Simulation summary

When the gas-phase ligand exchange WH3(O)Cl + BH3 → WH4(O) + BH2Cl is calculated with ωB97X-D3(BJ), the W-H distance (new bond in the first product) is 1.78 Å, the W-H Mayer bond order (new bond in the first product) is 0.95 and the Hirshfeld charge on the W in the first product is 0.59 e.